DFT results

LaMn6GaGe5 (space group Amm2) | DFT (r2SCAN) | logarithmic volume derivative of the magnetic moment 0.96 | bulk modulus −V(∂P/∂V) 69.3 GPa
FrEuPS4 (space group P2_1/m) | r²SCAN+rVV10 | ΔEf -1.37 eV atom⁻¹